Simulation summary

davemaoite (calcium metasilicate) (Pm-3m)
functional: r²SCAN
total IR intensity per unit volume between 770 and 1250 cm⁻¹: 0.00 km/mol per Å³